Relaxed structures from a DFT study of interstitial O near the interface of SiO2 on the polar faces of 4H-SiC

They can include metastable forms and reference structures, such as a clean host or a free molecule. Learned potentials proposed many of the starting structures, and made any amorphous part.

A periodic cell (C91H8O64Si120), relaxed in r2SCAN:
283
Lattice="11.0972 0 0 -0.4268 11.089 0 -0.8096 0.6209 25.9901" pbc="T T T"
C 4.067 4.621 0.578
C 3.157 7.617 0.63
C 7.946 1.035 0.738
C 4.917 1.627 0.655
C 0.958 5.297 0.73
C 6.144 6.858 0.712
C 8.261 9.022 0.705
C 10.836 0.107 0.763
C 1.877 2.38 0.768
C 10 3.046 0.787
C 7.022 3.886 0.788
C 9.169 6.064 0.817
C 0.169 8.284 0.802
C 5.287 9.809 0.79
C 2.301 10.555 0.76
Si 2.742 5.847 1.184
Si 3.616 2.886 1.264
Si 5.738 5.127 1.329
Si 4.862 8.08 1.34
Si 1.881 8.812 1.344
Si 7.017 10.316 1.273
Si 1.445 0.657 1.382
Si 6.583 2.169 1.352
Si 0.593 3.574 1.385
Si 8.727 4.313 1.394
Si -0.238 6.582 1.438
Si 7.84 7.318 1.359
Si 9.969 9.494 1.377
Si 4.018 11.036 1.367
Si 9.618 1.36 1.495
C 2.737 5.84 3.134
C 6.582 2.147 3.239
C 3.608 2.889 3.18
C 5.723 5.109 3.216
C 7.863 7.316 3.239
C 4.864 8.067 3.222
C 1.892 8.801 3.232
C 7.021 10.308 3.193
C 4.021 11.031 3.245
C 1.455 0.664 3.261
C 9.589 1.384 3.33
C 0.607 3.605 3.263
C 8.725 4.353 3.266
C -0.235 6.569 3.29
C 9.987 9.517 3.258
Si 2.328 4.121 3.828
Si 4.437 6.338 3.832
Si 6.579 8.568 3.84
Si 6.158 0.424 3.863
Si 3.171 1.171 3.865
Si 0.197 1.891 3.921
Si 8.287 2.629 3.892
Si 5.3 3.381 3.853
Si 10.434 4.84 3.894
Si 7.431 5.592 3.865
Si 1.483 7.069 3.855
Si 9.569 7.802 3.891
Si 3.593 9.302 3.868
Si 0.605 10.022 3.88
Si 8.713 10.747 3.899
C 5.303 3.377 5.75
C 2.331 4.122 5.737
C 4.442 6.341 5.733
C 1.481 7.071 5.749
C 6.578 8.563 5.739
C 6.158 0.414 5.756
C 3.172 1.168 5.764
C 0.189 1.894 5.794
C 8.286 2.629 5.771
C 10.432 4.847 5.771
C 7.433 5.594 5.753
C 9.573 7.806 5.771
C 3.595 9.3 5.761
C 0.609 10.027 5.774
C 8.712 10.752 5.779
Si 1.469 0.665 6.405
Si 9.567 1.392 6.388
Si 6.576 2.135 6.382
Si 3.602 2.889 6.389
Si 0.628 3.626 6.382
Si 8.717 4.359 6.377
Si 5.72 5.109 6.365
Si 2.751 5.842 6.384
Si -0.229 6.577 6.374
Si 7.854 7.327 6.369
Si 4.874 8.065 6.375
Si 1.895 8.796 6.391
Si 9.998 9.53 6.401
Si 7.004 10.276 6.399
Si 4.026 11.022 6.393
C 5.717 5.112 8.247
C -0.225 6.583 8.247
C 7.851 7.334 8.243
C 1.467 0.669 8.292
C 9.565 1.39 8.259
C 6.572 2.127 8.263
C 3.604 2.885 8.285
C 0.632 3.628 8.258
C 8.719 4.358 8.252
C 2.749 5.843 8.279
C 4.877 8.065 8.268
C 1.895 8.799 8.279
C 10 9.536 8.285
C 7.004 10.28 8.291
C 4.025 11.02 8.288
Si 6.981 3.858 8.844
Si 9.151 6.115 8.832
Si 7.864 0.918 8.922
Si 4.874 1.651 8.94
Si 1.899 2.401 8.923
Si 10.026 3.106 8.852
Si 4.025 4.609 8.917
Si 1.041 5.348 8.908
Si 6.153 6.832 8.895
Si 3.178 7.57 8.915
Si 0.187 8.303 8.905
Si 8.286 9.047 8.911
Si 5.299 9.784 8.927
Si 2.322 10.524 8.918
Si -0.675 11.267 8.913
C 10.035 3.095 10.71
C 6.972 3.85 10.695
C 9.149 6.121 10.68
C 7.867 0.924 10.834
C 1.897 2.41 10.823
C 4.029 4.61 10.82
C 1.04 5.346 10.811
C 6.155 6.83 10.793
C 3.183 7.576 10.816
C 0.183 8.299 10.795
C 8.285 9.047 10.806
C 5.301 9.785 10.832
C 2.319 10.527 10.804
C -0.679 11.276 10.803
C 4.873 1.65 10.866
Si 8.72 4.356 11.111
Si 1.463 0.677 11.412
Si 0.589 3.623 11.442
Si 5.76 5.093 11.401
Si 2.755 5.852 11.436
Si -0.269 6.563 11.398
Si 7.871 7.3 11.399
Si 1.886 8.805 11.423
Si 10.004 9.546 11.408
Si 9.576 1.427 11.462
Si 6.595 2.166 11.462
Si 3.593 2.898 11.49
Si 4.89 8.062 11.47
Si 7.01 10.281 11.453
Si 4.013 11.001 11.484
C 8.724 4.34 12.835
C 1.468 0.679 13.265
C 5.804 5.081 13.287
C 2.776 5.868 13.326
C -0.296 6.536 13.298
C 7.89 7.272 13.295
C 1.868 8.804 13.3
C 10.007 9.561 13.278
C 7.01 10.282 13.343
C 9.575 1.455 13.438
C 6.608 2.18 13.401
C 3.575 2.916 13.442
C 0.55 3.627 13.375
C 4.907 8.055 13.416
C 4.012 10.986 13.406
Si 7.628 5.439 13.816
Si 8.35 2.88 13.898
Si 10.189 4.793 13.851
Si 4.535 6.297 13.927
Si 1.412 7.073 13.883
Si 9.587 7.816 13.857
Si 0.607 10.055 13.901
Si 8.721 10.781 13.947
Si 6.159 0.431 13.98
Si 3.15 1.148 13.969
Si 0.221 1.885 13.993
Si 5.329 3.413 13.976
Si 2.241 4.193 13.964
Si 6.65 8.527 13.975
Si 3.548 9.225 14.034
C 8.717 4.408 15.16
H 1.251 7.145 15.328
O 9.529 7.942 15.49
O 0.651 10.24 15.548
O 6.043 0.441 15.601
O 2.954 1.028 15.604
O 0.449 1.71 15.634
O 5.45 3.616 15.618
O 2.002 4.503 15.556
O 4.728 6.147 15.566
O 6.973 8.557 15.611
O 8.719 10.514 15.579
O 3.328 8.973 15.656
Si 8.474 9.002 16.139
Si 1.502 0.588 16.222
H 8.71 4.444 16.246
Si 5.099 4.898 16.547
Si 2.334 5.179 16.977
O 2.409 6.785 17.06
Si 3.063 8.27 17.105
Si 6.226 0.736 17.163
O 7.509 1.709 17.327
O 3.767 4.571 17.421
O 6.194 5.265 17.676
O 8.734 8.941 17.709
O 1.627 0.462 17.836
O 4.909 1.485 17.775
O 4.514 8.167 17.799
O 1.119 4.562 17.912
O 6.047 10.39 17.885
O 10.023 1.491 18.059
O 2.076 9.139 18.052
H -0.274 1.947 18.333
Si 8.596 2.124 18.444
O 8.718 3.745 18.552
O 8.946 6.46 18.714
Si 5.555 9.045 18.651
Si 8.372 7.965 18.939
Si 1.46 10.35 18.93
O 6.758 8.04 19.049
Si 4.57 2.209 19.187
O 1.692 5.041 19.196
Si 5.862 5.046 19.285
O 3.002 2.617 19.371
O 5.476 3.49 19.464
Si 8.702 5.059 19.505
O 0.04 10.043 19.632
O 8.051 1.452 19.823
H 4.813 5.934 19.779
O 4.831 9.528 20.001
Si 2.004 3.658 20.062
O 7.223 5.232 20.145
O 2.489 10.68 20.164
O 4.973 1.139 20.316
O 9.03 8.577 20.269
O 0.575 2.942 20.375
O 9.8 4.832 20.667
Si 4.039 10.744 20.686
Si 10.077 9.682 20.798
Si 8.615 1.135 21.3
O 9.226 10.97 21.302
Si -0.558 3.582 21.387
O 2.574 4.381 21.404
O 9.466 2.448 21.748
O 1.081 6.599 21.855
O -0.209 8.983 22.018
O 7.317 0.887 22.247
O 4.479 10.645 22.243
Si 1.604 5.175 22.444
O 0.293 4.203 22.643
Si 0.19 7.617 22.761
Si 5.578 11.5 23.093
O 9.941 6.804 23.206
O 5.182 1.564 23.837
O 2.384 5.526 23.807
O 8.798 4.465 24.108
O 1.105 7.961 24.056
O 4.079 3.707 24.244
O 9.751 2.035 24.326
O 5.04 5.986 24.341
O 3.919 8.187 24.272
O 6.654 8.241 24.282
O 2.384 10.126 24.347
O 8.677 10.383 24.332
O 6.118 10.64 24.338
O -0.022 11.227 24.334
O 2.588 1.592 24.375
Si 9.56 5.883 24.476
Si 3.666 5.163 24.721
Si 4.045 2.206 24.762
Si 5.298 7.512 24.834
Si 2.425 8.566 24.772
Si 7.292 9.665 24.845
Si 1.478 11.319 24.91
Si 9.613 11.625 24.891
Si 8.778 3.123 25.052
O 7.426 2.139 25.328
O -0.127 5.673 25.292
O 8.519 6.77 25.357
H 0.996 3.014 25.662
H 6.24 4.505 25.683
H -0.659 8.857 25.697
H 4.44 10.44 25.689

A periodic cell (C91H8O64Si120, charge -1, net moment 1 μB), relaxed in r2SCAN:
283
Lattice="11.0972 0 0 -0.4268 11.089 0 -0.8096 0.6209 25.9901" pbc="T T T"
C 7.965 1.03 0.744
C 4.921 1.632 0.673
C 0.972 5.282 0.734
C 6.179 6.823 0.653
C 3.175 7.58 0.671
C 8.274 9.038 0.688
C 10.863 0.103 0.764
C 1.9 2.359 0.79
C 10.023 3.039 0.796
C 7.04 3.877 0.772
C 9.191 6.057 0.803
C 0.19 8.277 0.803
C 5.305 9.792 0.788
C 2.328 10.531 0.764
C 4.054 4.587 0.979
Si 2.747 5.842 1.228
Si 6.592 2.167 1.341
Si 3.623 2.847 1.342
Si 5.768 5.118 1.33
Si 7.856 7.313 1.321
Si 4.876 8.047 1.305
Si 1.919 8.787 1.336
Si 7.026 10.31 1.273
Si 1.476 0.633 1.376
Si 0.617 3.563 1.389
Si 8.744 4.308 1.383
Si -0.218 6.573 1.428
Si 9.988 9.489 1.363
Si 4.036 11.017 1.355
Si 9.64 1.35 1.496
C 6.595 2.137 3.237
C 5.753 5.102 3.24
C 2.727 5.831 3.195
C 7.877 7.308 3.221
C 4.885 8.044 3.211
C 1.902 8.785 3.241
C 7.031 10.297 3.196
C 4.035 11.014 3.247
C 1.47 0.646 3.268
C 9.603 1.373 3.333
C 3.611 2.851 3.25
C 0.621 3.591 3.273
C 8.738 4.343 3.263
C -0.226 6.558 3.289
C 9.999 9.508 3.254
Si 4.446 6.323 3.833
Si 6.589 8.552 3.828
Si 6.168 0.413 3.859
Si 3.181 1.14 3.888
Si 0.213 1.876 3.92
Si 8.299 2.619 3.886
Si 5.314 3.371 3.861
Si 2.337 4.107 3.853
Si 10.447 4.829 3.889
Si 7.449 5.587 3.865
Si 1.488 7.062 3.872
Si 9.578 7.792 3.877
Si 3.609 9.28 3.856
Si 0.619 10.006 3.876
Si 8.725 10.734 3.892
C 4.452 6.328 5.742
C 6.588 8.55 5.736
C 6.166 0.403 5.758
C 3.179 1.144 5.785
C 0.198 1.881 5.799
C 8.295 2.619 5.772
C 5.314 3.366 5.762
C 2.337 4.107 5.761
C 10.44 4.836 5.773
C 7.448 5.586 5.758
C 1.482 7.063 5.767
C 9.579 7.795 5.768
C 3.605 9.284 5.761
C 0.615 10.014 5.777
C 8.72 10.741 5.779
Si 1.474 0.649 6.409
Si 9.575 1.381 6.383
Si 6.584 2.123 6.381
Si 3.61 2.873 6.393
Si 0.634 3.613 6.385
Si 8.726 4.349 6.374
Si 5.73 5.099 6.364
Si 2.757 5.832 6.386
Si -0.225 6.567 6.373
Si 7.862 7.317 6.365
Si 4.883 8.052 6.37
Si 1.901 8.786 6.39
Si 10.005 9.518 6.396
Si 7.011 10.263 6.392
Si 4.035 11.004 6.395
C 5.723 5.102 8.25
C 7.855 7.324 8.244
C 1.469 0.657 8.299
C 9.569 1.379 8.259
C 6.577 2.115 8.266
C 3.609 2.871 8.292
C 0.634 3.616 8.264
C 8.723 4.346 8.254
C 2.753 5.833 8.286
C -0.225 6.573 8.251
C 4.882 8.055 8.269
C 1.899 8.79 8.282
C 10.003 9.524 8.285
C 7.008 10.269 8.29
C 4.03 11.006 8.293
Si 10.028 3.095 8.85
Si 6.984 3.847 8.842
Si 9.152 6.104 8.831
Si 7.867 0.906 8.918
Si 4.879 1.637 8.94
Si 1.902 2.389 8.922
Si 4.029 4.597 8.914
Si 1.042 5.338 8.905
Si 6.156 6.822 8.893
Si 3.182 7.562 8.911
Si 0.19 8.292 8.902
Si 8.289 9.036 8.907
Si 5.303 9.773 8.926
Si 2.325 10.513 8.918
Si -0.673 11.255 8.911
C 10.033 3.085 10.709
C 6.971 3.839 10.696
C 9.148 6.111 10.681
C 7.867 0.914 10.832
C 1.897 2.4 10.825
C 4.03 4.599 10.819
C 1.038 5.338 10.81
C 6.154 6.823 10.794
C 3.183 7.57 10.813
C 0.182 8.289 10.796
C 8.284 9.037 10.804
C 5.3 9.776 10.833
C 2.318 10.517 10.807
C -0.68 11.265 10.804
C 4.874 1.637 10.87
Si 8.718 4.346 11.108
Si 1.461 0.667 11.41
Si 0.587 3.613 11.436
Si 5.758 5.085 11.396
Si 2.756 5.845 11.424
Si -0.271 6.554 11.397
Si 7.87 7.292 11.396
Si 1.885 8.796 11.423
Si 10.001 9.535 11.404
Si 7.009 10.272 11.446
Si 9.575 1.417 11.457
Si 6.595 2.155 11.46
Si 3.594 2.886 11.487
Si 4.887 8.055 11.467
Si 4.01 10.988 11.489
C 8.72 4.331 12.832
C 1.462 0.669 13.263
C 5.8 5.075 13.283
C 2.775 5.864 13.306
C -0.302 6.528 13.302
C 7.885 7.264 13.295
C 1.861 8.793 13.302
C 9.999 9.551 13.275
C 7.005 10.273 13.333
C 9.57 1.447 13.431
C 6.603 2.171 13.402
C 3.573 2.904 13.44
C 0.548 3.618 13.368
C 4.897 8.051 13.414
C 4.003 10.971 13.418
Si 10.185 4.782 13.847
Si 7.624 5.43 13.812
Si 8.346 2.871 13.895
Si 2.244 4.187 13.938
Si 4.529 6.294 13.916
Si 1.411 7.06 13.878
Si 9.579 7.81 13.861
Si 0.597 10.045 13.896
Si 8.714 10.775 13.938
Si 6.154 0.418 13.974
Si 3.14 1.137 13.975
Si 0.215 1.876 13.987
Si 5.325 3.409 13.971
Si 6.64 8.52 13.966
Si 3.533 9.207 14.055
C 8.714 4.399 15.156
H 1.266 7.124 15.324
O 2.026 4.521 15.515
O 9.509 7.943 15.496
O 0.63 10.225 15.543
O 6.054 0.405 15.593
O 2.928 1.009 15.609
O 0.43 1.7 15.626
O 5.447 3.632 15.609
O 4.718 6.167 15.556
O 6.95 8.556 15.602
O 8.703 10.512 15.568
O 3.29 8.919 15.678
Si 8.447 9.005 16.133
Si 1.47 0.574 16.224
H 8.707 4.433 16.241
Si 5.098 4.919 16.533
Si 2.301 5.132 16.971
O 2.329 6.745 17.12
Si 2.981 8.245 17.141
Si 6.184 0.743 17.151
O 7.463 1.714 17.327
O 3.768 4.598 17.404
O 4.868 1.536 17.679
O 6.184 5.287 17.666
O 8.669 8.967 17.706
O 1.566 0.437 17.838
O 1.235 4.353 17.9
O 4.408 8.196 17.89
O 5.95 10.412 17.917
O 9.938 1.434 18.018
O 1.968 9.115 18.064
Si 8.557 2.15 18.424
H -0.382 1.675 18.532
O 8.708 3.776 18.464
O 8.855 6.494 18.684
Si 5.469 9.083 18.717
Si 8.294 7.999 18.937
Si 1.398 10.342 18.958
Si 4.452 2.252 19.074
O 2.867 2.577 19.129
O 6.682 8.071 19.06
Si 1.684 3.654 19.29
Si 5.808 5.069 19.271
O 5.319 3.544 19.426
Si 8.653 5.071 19.446
O -0.025 10.076 19.67
H 4.817 6.016 19.764
O 8.021 1.601 19.856
O 0.396 2.922 19.969
O 7.185 5.176 20.12
O 4.811 9.591 20.096
O 4.865 1.199 20.211
O 2.122 4.914 20.19
O 2.443 10.672 20.177
O 8.95 8.614 20.258
O 9.789 4.871 20.574
Si 3.989 10.833 20.718
Si 9.983 9.718 20.822
Si -0.489 3.608 21.185
Si 8.607 1.252 21.321
O 9.127 11.021 21.276
O 9.582 2.5 21.727
Si 1.733 5.346 21.694
O 1.056 6.811 21.698
O -0.372 9.022 22.064
O 0.612 4.24 22.214
O 7.31 1.095 22.285
O 4.442 10.901 22.273
O 3.159 5.321 22.425
Si 0.131 7.647 22.749
Si 5.989 0.634 23.144
O 9.943 6.708 23.141
O 5.222 1.879 23.846
Si 3.691 5.435 23.951
O 0.978 7.994 24.045
O 8.84 4.436 24.098
O 5.22 6.041 24.068
O 6.742 8.332 24.249
O 9.828 2.055 24.328
O 4.096 8.365 24.257
O 8.679 10.461 24.312
O 6.108 10.774 24.326
O 0.031 11.213 24.342
O 2.687 1.461 24.357
O 2.357 9.905 24.416
O 3.71 3.908 24.472
Si 9.587 5.862 24.465
O 2.679 6.411 24.719
Si 5.388 7.535 24.744
Si 2.484 8.214 24.747
Si 3.978 2.349 24.784
Si 7.285 9.769 24.82
Si 1.557 11.176 24.895
Si 9.677 11.639 24.889
Si 8.828 3.112 25.059
O 7.489 2.112 25.335
O -0.109 5.652 25.293
O 8.533 6.74 25.339
H 1.059 3.001 25.683
H 6.234 4.517 25.665
H -0.618 8.846 25.697
H 4.434 10.405 25.686

A periodic cell (C91H8O64Si120, charge -2), relaxed in r2SCAN:
283
Lattice="11.0972 0 0 -0.4268 11.089 0 -0.8096 0.6209 25.9901" pbc="T T T"
C 4.909 1.653 0.649
C 3.152 7.592 0.628
C 7.947 1.035 0.748
C 4.013 4.619 0.749
C 6.149 6.815 0.654
C 8.259 9.025 0.706
C 10.843 0.105 0.769
C 1.878 2.373 0.787
C 10.001 3.046 0.797
C 7.01 3.888 0.782
C 0.958 5.292 0.754
C 9.174 6.061 0.811
C 0.171 8.279 0.805
C 5.288 9.801 0.784
C 2.312 10.548 0.757
Si 2.765 5.801 1.216
Si 6.573 2.179 1.344
Si 3.613 2.946 1.278
Si 5.656 5.092 1.288
Si 7.828 7.3 1.332
Si 4.865 8.049 1.302
Si 1.894 8.797 1.337
Si 7.015 10.313 1.277
Si 1.458 0.657 1.382
Si 0.599 3.571 1.394
Si 8.712 4.313 1.387
Si -0.234 6.572 1.44
Si 9.969 9.491 1.376
Si 4.025 11.048 1.352
Si 9.621 1.358 1.5
C 6.579 2.143 3.24
C 3.598 2.863 3.223
C 5.732 5.105 3.227
C 2.71 5.85 3.19
C 7.857 7.307 3.227
C 4.866 8.05 3.203
C 1.889 8.794 3.235
C 7.017 10.301 3.198
C 4.021 11.025 3.242
C 1.456 0.654 3.269
C 9.589 1.378 3.337
C 0.605 3.599 3.278
C 8.722 4.348 3.267
C -0.242 6.565 3.298
C 9.984 9.511 3.261
Si 2.33 4.117 3.843
Si 4.431 6.32 3.829
Si 6.573 8.555 3.83
Si 6.154 0.422 3.861
Si 3.171 1.164 3.878
Si 0.199 1.885 3.925
Si 8.281 2.625 3.89
Si 5.29 3.382 3.853
Si 10.43 4.834 3.895
Si 7.419 5.583 3.863
Si 1.476 7.065 3.876
Si 9.56 7.793 3.885
Si 3.596 9.29 3.854
Si 0.606 10.015 3.88
Si 8.71 10.74 3.899
C 4.44 6.333 5.743
C 6.574 8.553 5.738
C 6.154 0.406 5.76
C 3.167 1.15 5.782
C 0.186 1.885 5.804
C 8.283 2.622 5.777
C 5.301 3.369 5.761
C 2.326 4.113 5.758
C 10.428 4.84 5.779
C 7.435 5.588 5.761
C 1.468 7.071 5.771
C 9.565 7.799 5.774
C 3.593 9.289 5.76
C 0.604 10.018 5.78
C 8.708 10.745 5.784
Si 1.466 0.654 6.414
Si 9.564 1.385 6.393
Si 6.571 2.128 6.386
Si 3.598 2.878 6.396
Si 0.624 3.618 6.391
Si 8.714 4.352 6.383
Si 5.718 5.101 6.369
Si 2.745 5.836 6.391
Si -0.236 6.571 6.382
Si 7.849 7.317 6.371
Si 4.869 8.054 6.376
Si 1.89 8.79 6.397
Si 9.994 9.521 6.404
Si 6.999 10.266 6.399
Si 4.021 11.01 6.398
C 7.846 7.324 8.25
C 1.462 0.659 8.305
C 9.561 1.381 8.268
C 6.569 2.116 8.271
C 3.599 2.873 8.296
C 0.626 3.617 8.27
C 8.716 4.346 8.262
C 5.714 5.102 8.255
C 2.743 5.834 8.29
C -0.233 6.574 8.259
C 4.873 8.056 8.274
C 1.891 8.792 8.289
C 9.995 9.526 8.291
C 7 10.27 8.295
C 4.022 11.008 8.297
Si 9.144 6.104 8.842
Si 7.859 0.908 8.93
Si 4.87 1.64 8.95
Si 1.894 2.391 8.935
Si 10.022 3.096 8.866
Si 6.977 3.848 8.854
Si 4.021 4.598 8.926
Si 1.034 5.338 8.918
Si 6.148 6.822 8.902
Si 3.174 7.56 8.923
Si 0.182 8.293 8.914
Si 8.281 9.036 8.918
Si 5.295 9.774 8.934
Si 2.318 10.514 8.929
Si -0.681 11.256 8.923
C 10.034 3.083 10.726
C 6.968 3.838 10.704
C 9.143 6.109 10.691
C 7.863 0.913 10.841
C 1.892 2.399 10.836
C 4.025 4.598 10.828
C 1.032 5.335 10.822
C 6.149 6.821 10.799
C 3.177 7.565 10.823
C 0.177 8.287 10.806
C 8.28 9.034 10.813
C 5.296 9.775 10.838
C 2.313 10.515 10.816
C -0.685 11.263 10.815
C 4.869 1.637 10.875
Si 8.714 4.343 11.127
Si 1.458 0.666 11.426
Si 5.755 5.083 11.415
Si 2.749 5.838 11.448
Si -0.276 6.551 11.414
Si 7.863 7.287 11.412
Si 1.881 8.792 11.437
Si 9.997 9.533 11.42
Si 9.57 1.415 11.478
Si 6.59 2.156 11.478
Si 3.59 2.886 11.506
Si 0.589 3.614 11.468
Si 4.883 8.052 11.48
Si 7.006 10.27 11.46
Si 4.008 10.989 11.497
C 8.72 4.328 12.848
C 1.461 0.665 13.277
C 5.798 5.072 13.289
C 2.767 5.854 13.325
C -0.305 6.523 13.313
C 7.882 7.258 13.306
C 1.861 8.788 13.315
C 9.999 9.545 13.29
C 7.006 10.268 13.344
C 6.6 2.169 13.412
C 3.573 2.899 13.443
C 0.558 3.62 13.411
C 4.895 8.046 13.413
C 4.004 10.971 13.42
C 9.57 1.439 13.453
Si 7.617 5.42 13.843
Si 8.342 2.87 13.915
Si 10.181 4.777 13.874
Si 4.527 6.285 13.948
Si 1.41 7.051 13.897
Si 9.575 7.801 13.874
Si 0.599 10.039 13.911
Si 6.156 0.418 13.983
Si 3.145 1.139 13.984
Si 0.215 1.873 14.01
Si 5.32 3.413 14.011
Si 2.266 4.182 14.002
Si 6.635 8.511 13.978
Si 8.713 10.762 13.966
Si 3.541 9.207 14.055
C 8.712 4.392 15.174
H 1.265 7.106 15.346
O 9.508 7.924 15.507
O 6.058 0.388 15.601
O 2.938 1.006 15.617
O 0.434 1.687 15.647
O 5.409 3.628 15.616
O 2.132 4.474 15.603
O 4.68 6.159 15.556
O 6.944 8.553 15.608
O 0.638 10.22 15.558
O 8.707 10.48 15.594
O 3.311 8.95 15.677
Si 1.484 0.568 16.238
Si 8.439 8.967 16.16
H 8.653 4.45 16.257
Si 5.329 4.992 16.593
Si 2.507 5.144 17.03
O 2.387 6.764 17.112
Si 3.057 8.242 17.135
Si 6.252 0.72 17.155
O 7.571 1.636 17.296
O 6.594 5.392 17.367
O 3.972 4.688 17.496
O 4.976 1.538 17.728
O 8.666 8.899 17.732
O 1.597 0.43 17.849
O 4.502 8.17 17.836
O 6.008 10.39 17.923
O 10.027 1.5 18.094
O 1.45 4.454 18.058
O 2.079 9.131 18.09
Si 8.583 2.116 18.451
H -0.321 1.845 18.592
O 8.638 3.725 18.576
Si 5.509 9.061 18.711
O 8.804 6.446 18.802
Si 8.299 7.96 18.997
Si 1.45 10.34 18.963
Si 4.574 2.254 19.121
O 2.986 2.558 19.171
O 6.712 8.118 19.2
Si 1.851 3.668 19.404
O 5.453 3.533 19.481
Si 8.57 5.025 19.535
O 0.036 10.028 19.677
O 8.035 1.466 19.845
H 4.947 6.018 19.925
O 0.52 2.949 20.022
O 4.75 9.554 20.04
O 2.449 10.716 20.208
O 4.942 1.175 20.262
O 9.037 8.573 20.292
Si 5.667 4.843 20.401
O 2.37 4.777 20.469
O 7.263 5.09 20.477
O 9.833 4.845 20.562
Si 4.01 10.809 20.705
Si 10.057 9.687 20.839
Si -0.458 3.601 21.185
Si 8.652 1.19 21.307
O 9.203 10.982 21.312
O 0.98 6.761 21.597
O 9.613 2.46 21.678
Si 1.722 5.341 21.837
O 5.148 4.484 21.913
O -0.273 9.038 22.116
O 7.364 1.013 22.289
O 0.582 4.233 22.291
O 4.499 10.773 22.255
Si 0.184 7.617 22.72
O 2.935 5.623 22.853
Si 5.608 11.615 23.114
Si 4.386 4.997 23.234
O 9.979 6.752 23.187
O 5.231 1.697 23.852
O 5.384 6.023 24.003
O 1.192 7.803 23.977
O 8.844 4.45 24.104
O 4.011 3.815 24.238
O 3.934 8.087 24.25
O 9.776 2.04 24.32
O 6.669 8.305 24.273
O 2.353 10.04 24.343
O 8.688 10.407 24.338
O 6.131 10.712 24.336
O 0.006 11.239 24.34
O 2.653 1.55 24.355
Si 9.594 5.871 24.482
Si 4.043 2.308 24.758
Si 5.347 7.455 24.766
Si 2.445 8.47 24.763
Si 7.288 9.713 24.846
Si 1.518 11.29 24.903
Si 9.639 11.633 24.896
Si 8.803 3.119 25.062
O 7.459 2.125 25.337
O -0.099 5.667 25.303
O 8.537 6.758 25.346
H 1.017 3.025 25.68
H 6.206 4.508 25.676
H -0.663 8.848 25.699
H 4.45 10.443 25.682
